Calculated properties

Crystal & System & Method & Remark & Segregation energy relative to the film midplane, with E$_{seg}$ < 0 meaning segregation is favourable [eV per Mg] \\
\hline
Pca2_1 Hf$_{0.5}$Zr$_{0.5}$O$_{2}$ (100) slab in vacuum (6 cation layers) & P ∥ c, alternating Hf/Zr planes, 1×2 supercell, unpassivated, 1 Mg_Hf + 1 V_O per 51 Å² cell, dopants in the topmost cation layer of the face with the lower pre-doping vacuum level & PBEsol on r2SCAN+rVV10 geometries & the same calculation in r2SCAN+rVV10 missed its lab check; the doped film is only metastable with the dopants in the middle; includes a rearrangement of a face with the dopants in the middle & -1.218 \\